NaCaClBr2 [Cmcm], I substituting for Br, 1 in 12
functional: HSE06
theoretical maximum bandgap in the neighbourhood of the Fermi energy: 5.070 eV
theoretical HOMO-LUMO gap: 5.070 eV